formula	symmetry	system	method	remark	result
zincblende gallium arsenide	-	Pd_Ga defect, M_tot = 3 μ_B at q = 0, M_tot = 2 μ_B at q = -1	HSE06 hybrid DFT	the spin is unsure; such barriers missed their lab check, and real ones can be far lower	non-radiative electron-capture barrier by Marcus theory, starting from charge state 0 0.67 eV; Marcus barrier for valence-band hole capture by the -1 charge state 0.24 eV
IGZO (InGaZnO₄)	P2/m	Hf_In-Oᵢ complex, cations ordered, In site, first shell of 6 O with mean distance 2.19 Å, m_tot = 0 μB at q = +1 and 1 μB at q = 0, metastable (not lowest-energy) state at q = +1	DD-r²SCAN	a lower electronic state was found; one charge is never the lowest (negative U); from an extrapolated curve; such barriers missed their lab check, and real ones can be far lower	non-radiative electron-capture barrier by Marcus theory, starting from charge state +1 0.30 eV; Marcus barrier for valence-band hole capture by the 0 charge state 0.00 eV
cubic diamond (carbon)	-	Rh_C defect, M_tot = 0 μ_B at q = +1, M_tot = 1 μ_B at q = 0	r2SCAN meta-GGA	other motions may carry the capture; the carrier changes its orbital on the way; such barriers missed their lab check, and real ones can be far lower	non-radiative electron-capture barrier by Marcus theory, starting from charge state +1 2.30 eV
monoclinic ZrO2	P21/c	Ir on Zr's site, net spin 1 μB at charge -4 and 0 μB at charge -5	r2SCAN meta-GGA	it has rearranged away from the named sites; one charge is never the lowest (negative U); the host also self-traps holes; such barriers missed their lab check, and real ones can be far lower	Marcus barrier for valence-band hole capture by the -5 charge state 1.77 eV
beta-Ga2O3	C2/m	F on O's site next to a vacancy of Ga, on the Ga site with 4 O neighbours at a mean 1.84 Å and the O site with 3 Ga neighbours at a mean 1.91 Å, net spin 2 μB at charge 0 and 1 μB at charge -1	HSE06 hybrid DFT	the carrier changes its orbital on the way; the host also self-traps holes; such barriers missed their lab check, and real ones can be far lower	Marcus barrier for valence-band hole capture by the -1 charge state 0.00 eV
zinc-blende GaP	F-43m	Re on Ga's site, net spin 1 μB at charge +1 and 0 μB at charge 0	HSE06 hybrid DFT	such barriers missed their lab check, and real ones can be far lower	Marcus barrier for valence-band hole capture by the 0 charge state 0.23 eV
zinc-blende ZnSe	F-43m	vacancy of Zn, net spin 1 μB at charge -1 and 0 μB at charge -2	DD-r²SCAN	from an extrapolated curve; such barriers missed their lab check, and real ones can be far lower	non-radiative electron-capture barrier by Marcus theory, starting from charge state -1 2.50 eV; Marcus barrier for valence-band hole capture by the -2 charge state 0.23 eV
wurtzite aluminum nitride	P6₃mc	Ga_Al-v_Al complex, spin-polarized, total moment 1 μB at charge state -2 and 0 μB at charge state -3, not the lowest-energy structure but a metastable one at charge state -2	r2SCAN meta-GGA	the carrier moves to other atoms on the way, and a lower barrier may exist; such barriers missed their lab check, and real ones can be far lower	Marcus barrier for valence-band hole capture by the -3 charge state 1.38 eV
4H-SiC	P63mc	F on C's site next to a vacancy of C, on the quasi-cubic site of C and the quasi-cubic site of C, net spin 1 μB at charge 0 and 0 μB at charge -1	HSE06 hybrid DFT	the carrier changes its orbital on the way; one vibration describes it poorly; such barriers missed their lab check, and real ones can be far lower	Marcus barrier for valence-band hole capture by the -1 charge state 1.00 eV
rutile titanium dioxide	-	Mo_Ti defect, M_tot = 1 μ_B at q = +1, M_tot = 2 μ_B at q = 0	r2SCAN meta-GGA	depends on the cell's size; the host also self-traps holes; from an extrapolated curve; such barriers missed their lab check, and real ones can be far lower	Marcus barrier for valence-band hole capture by the 0 charge state 0.65 eV
diamond cubic silicon	-	B_Si-Pt_Si complex, M_tot = 1 μ_B at q = 0, M_tot = 0 μ_B at q = -1	DD-r²SCAN	such barriers missed their lab check, and real ones can be far lower	non-radiative electron-capture barrier by Marcus theory, starting from charge state 0 0.30 eV; Marcus barrier for valence-band hole capture by the -1 charge state 1.11 eV
baddeleyite-type hafnium oxide	-	Feᵢ defect, M_tot = 3 μ_B at q = +1, M_tot = 2 μ_B at q = 0	HSE06 hybrid DFT	a lower electronic state was found; the carrier changes its orbital on the way; a real capture probably passes through an excited state; one vibration describes it poorly; such barriers missed their lab check, and real ones can be far lower	non-radiative electron-capture barrier by Marcus theory, starting from charge state +1 0.01 eV